Within DFT-PBEsol, Ge6STe5 (C2/m) (remark: doubtful: the gap is so narrow that the bands may be inverted) is found to have an effective mass of electrons of 0.04 m₀. ordered BaZr0.5Ti0.5S3 (Fm-3m) was studied in DFT-r2SCAN (remark: doubtful: the gap is so narrow that the bands may be inverted), where its effective mass of electrons equals 0.25 m₀. Within DFT-r2SCAN, ordered CdS0.8Se0.2 (I-4) is found to have an effective mass of electrons of 0.14 m₀. Within DFT-PBEsol, BAl4As4Sb (Imm2) is found to have an effective mass of electrons of 0.23 m₀. Within DFT-HSE06, In4S4TeSe (Imm2) is found to have an effective mass of electrons of 0.26 m₀. Cd3Al3Sb2AsSe3 (Cm) was studied in rSCAN, where its effective mass of electrons equals 0.12 m₀. In3Ga2P4As (Imm2) was studied in DFT (LDA) (remark: doubtful: the gap is so narrow that the bands may be inverted), where its effective mass of electrons equals 0.03 m₀. Within DFT-PBEsol, SrLiAuGeS2Se2 (P1) is found to have an effective mass of electrons of 0.42 m₀.